{"formula": "LiAuSe2(10-1) surface", "sg": "C2/m, No. 12", "xc": "r²SCAN+rVV10", "surface formation energy [J m⁻²]": 0.3}
{"formula": "RbScO2", "sg": "P63/mmc", "xc": "r2SCAN", "bulk modulus B [GPa]": 106}